| compound | case | theory | remark | result |
|---|---|---|---|---|
| Si3Ge (P-4m2) with Tl on 1.04% of the Si sites (3.8×10²⁰ cm⁻³) | ordered alloy, periodic array of neutral dopants, site beside 2 Si and 2 Ge, at the undoped r2SCAN lattice, site symmetry mm2, no spin-orbit coupling | TASK on r2SCAN geometries | not checked against measurements; another form is close in energy, and other methods may prefer it | Fermi level below the valence band edge (undoped host with as many holes in rigid bands) 0.209 eV; density of states at the Fermi level (undoped host with as many holes in rigid bands) 3e+21 per eV per cm³ |
| Ca-doped InP (F-43m, 6.1×10²⁰ cm⁻³, 3.12% of In sites substituted) | periodic array of neutral dopants, at the undoped r2SCAN+rVV10 lattice, no spin-orbit coupling | r²SCAN | not checked against measurements | Fermi level below the valence band edge (undoped host with as many holes in rigid bands) 0.175 eV; density of states at the Fermi level (undoped host with as many holes in rigid bands) 5.3e+21 per eV per cm³ |
| GaAlAs2 (P-4m2) with Zn on 6.25% of the Al sites (6.8×10²⁰ cm⁻³) | ordered alloy, periodic array of neutral dopants, at the undoped r2SCAN lattice, no spin-orbit coupling | r²SCAN | not checked against measurements | Fermi level below the valence band edge 0.179 eV; Fermi level below the conduction band edge 1.573 eV |
| SiGe (F-43m) with Tl on 1.56% of the Si sites (3.7×10²⁰ cm⁻³) | ordered alloy, periodic array of neutral dopants, at the undoped r2SCAN lattice, no spin-orbit coupling | TASK on r2SCAN geometries | not checked against measurements | Fermi level below the valence band edge (undoped host with as many holes in jellium) 0.213 eV |
| C-doped AlP (F-43m, 7.6×10²⁰ cm⁻³, 3.12% of P sites substituted) | periodic array of neutral dopants, at the undoped r2SCAN lattice, no spin-orbit coupling | HSE06 on r2SCAN geometries | not checked against measurements | Fermi level below the valence band edge (undoped host with as many holes in rigid bands) 0.134 eV; density of states at the Fermi level (undoped host with as many holes in rigid bands) 8.2e+21 per eV per cm³ |
| P-4m2 InAlP2 with 6.8×10²⁰ Zn atoms/cm³ occupying 6.25% of the In positions | ordered alloy, periodic array of neutral dopants, at the undoped r2SCAN lattice, no spin-orbit coupling | r²SCAN | not checked against measurements | Fermi level below the valence band edge (undoped host with as many holes in rigid bands) 0.213 eV; density of states at the Fermi level (undoped host with as many holes in rigid bands) 6.8e+21 per eV per cm³ |
| C-doped GaSb (F-43m, 5.5×10²⁰ cm⁻³, 3.12% of Sb sites substituted) | periodic array of neutral dopants, at the undoped r2SCAN+rVV10 lattice, no spin-orbit coupling | LAK on r2SCAN geometries | not checked against measurements | Fermi level below the valence band edge (undoped host with as many holes in rigid bands) 0.255 eV; density of states at the Fermi level (undoped host with as many holes in rigid bands) 3.4e+21 per eV per cm³ |
| Ca-doped GaAs (F-43m, 6.9×10²⁰ cm⁻³, 3.12% of Ga sites substituted) | periodic array of neutral dopants, at the undoped r2SCAN lattice, no spin-orbit coupling | r²SCAN | not checked against measurements | Fermi level below the valence band edge (undoped host with as many holes in jellium) 0.224 eV |
| Cu-doped CdTe (F-43m, 9.0×10²⁰ cm⁻³, 6.25% of Cd sites substituted) | periodic array of neutral dopants, at the undoped r2SCAN+rVV10 lattice, no spin-orbit coupling | HSE06 on r2SCAN geometries | not checked against measurements | Fermi level below the valence band edge 0.162 eV; Fermi level below the conduction band edge 1.590 eV |
| heavily cadmium-doped InAlP2 (P-4m2) with 12.5% aluminum-site substitution (1.4×10²¹ cm⁻³) | ordered alloy, periodic array of neutral dopants, at the undoped r2SCAN lattice, no spin-orbit coupling | r²SCAN | not checked against measurements | Fermi level below the valence band edge (undoped host with as many holes in rigid bands) 0.297 eV; density of states at the Fermi level (undoped host with as many holes in rigid bands) 9.4e+21 per eV per cm³ |
| Zn-doped SiGe (F-43m, 7.3×10²⁰ cm⁻³, 3.12% of Ge sites substituted) | ordered alloy, periodic array of neutral dopants, at the undoped r2SCAN lattice, no spin-orbit coupling | TASK on r2SCAN geometries | not checked against measurements | Fermi level below the valence band edge (undoped host with as many holes in rigid bands) 0.501 eV; density of states at the Fermi level (undoped host with as many holes in rigid bands) 5e+21 per eV per cm³ |
| F-43m phase of ZnSe with As-for-Se substitution at 6.25% of the Se positions (doping level 1.4×10²¹ cm⁻³) | periodic array of neutral dopants, at the undoped r2SCAN lattice, no spin-orbit coupling | LAK on r2SCAN geometries | not checked against measurements | Fermi level below the valence band edge (undoped host with as many holes in rigid bands) 0.220 eV; density of states at the Fermi level (undoped host with as many holes in rigid bands) 9.7e+21 per eV per cm³ |
| P-4m2 Si3Ge with 3.8×10²⁰ B atoms/cm³ occupying 1.04% of the Si positions | ordered alloy, periodic array of neutral dopants, site beside 4 Si, at the undoped r2SCAN lattice, site symmetry -42m, no spin-orbit coupling | LAK on r2SCAN geometries | not checked against measurements; another form is close in energy, and other methods may prefer it | Fermi level below the valence band edge 0.181 eV; Fermi level below the conduction band edge 1.080 eV |
| InAs (F-43m) with Mn on 3.12% of the In sites (5.6×10²⁰ cm⁻³) | periodic array of neutral dopants, at the undoped r2SCAN+rVV10 lattice, no spin-orbit coupling | LAK on r2SCAN geometries | not checked against measurements | Fermi level below the valence band edge (undoped host with as many holes in jellium) 0.175 eV |
| 2H-MoTe2 (P63/mmc) with Nb on 4.17% of the Mo sites (5.4×10²⁰ cm⁻³) | bulk layered crystal, periodic array of neutral dopants, at the undoped r2SCAN+rVV10 lattice, no spin-orbit coupling | LAK on r2SCAN+rVV10 geometries | not checked against measurements; the sampled k-points may miss some valleys | Fermi level below the valence band edge (undoped host with as many holes in jellium) 0.121 eV |
| Ge-doped InSb (F-43m, 2.3×10²⁰ cm⁻³, 1.56% of Sb sites substituted) | periodic array of neutral dopants, at the undoped r2SCAN+rVV10 lattice, no spin-orbit coupling | LAK on r2SCAN geometries | not checked against measurements | Fermi level below the valence band edge 0.125 eV; Fermi level below the conduction band edge 0.453 eV |